Calculated properties

crystal  system  functional  remark  BDE(0 K) [eV]
splitting of a free CH2(SiH3)2 molecule into neutral SiH3CHSiH3 and H fragments  parent molecule: 1,3-disilapropane  r²SCAN-D4//ωB97X-D3(BJ)  not checked against measurements  3.99
the gas-phase dissociation MoO2Cl(NH2) → MoO2Cl + NH2  -  CCSD(T)//ωB97X-D3(BJ)  not checked against measurements; some of this molecule's thresholds have a large triples correction  3.92
loss of NH2 from Hf(NH2)3 to give Hf(NH2)2 in the gas phase  -  CCSD(T)//ωB97X-D3(BJ)  not checked against measurements; the spin-orbit correction may lower a closed shell slightly too much  4.18
gas-phase dissociation Al(EtCp)Me → Al(EtCp) + CH3  -  r²SCAN-D4//ωB97X-D3(BJ)  not checked against measurements  1.15
loss of CO from Co(CO)2 to give Co(CO) in the gas phase  -  r²SCAN-D4//ωB97X-D3(BJ)  not checked against measurements; the double hybrid and the other functionals disagree  2.05
gas-phase dissociation Si(GeH3)(OMe)3 → Si(GeH3)(OMe)2 + OCH3  -  ωB97M-V//ωB97X-D3(BJ)  not checked against measurements  5.05
the gas-phase dissociation GaH3(OH2) → GaH3 + H2O  -  r²SCAN-D4//ωB97X-D3(BJ)  not checked against measurements  0.52
gas-phase dissociation Ir(C5Me5)(CO) → Ir(C5Me5) + CO  -  r²SCAN-D4//ωB97X-D3(BJ)  not checked against measurements; a ground state's spin is unsure  3.25
gas-phase dissociation Zn(SMe)2 → Zn(SMe) + SMe  -  B2GP-PLYP-D3(BJ)//ωB97X-D3(BJ)  not checked against measurements  3.25
loss of NH2 from SnF(NH2)2 to give SnF(NH2) in the gas phase  -  r²SCAN-D4//ωB97X-D3(BJ)  not checked against measurements  1.19
splitting of a free TaHF molecule into neutral TaH and F fragments  -  B2GP-PLYP-D3(BJ)//ωB97X-D3(BJ)  not checked against measurements; includes a large, rough spin-orbit shift; a ground state's spin is unsure  6.34
gas-phase dissociation MoCp(CO)(NO) → Mo(CO)(NO) + Cp  -  PBE0-D3(BJ)//ωB97X-D3(BJ)  not checked against measurements; the double hybrid and the other functionals disagree; a ground state's spin is unsure  4.42
gas-phase dissociation PH2(tBu) → PH(tBu) + H  -  ωB97M-V//ωB97X-D3(BJ)  not checked against measurements  3.48
the gas-phase dissociation Ag(PMe3) → Ag + PMe3  -  B2GP-PLYP-D3(BJ)//ωB97X-D3(BJ)  not checked against measurements  0.55
gas-phase dissociation AlCl(OiPr) → Al(OiPr) + Cl  -  ωB97M-V//ωB97X-D3(BJ)  not checked against measurements  2.82
splitting of a free SiFI2 molecule into neutral SiI2 and F fragments  -  PBE0-D3(BJ)//ωB97X-D3(BJ)  not checked against measurements  4.68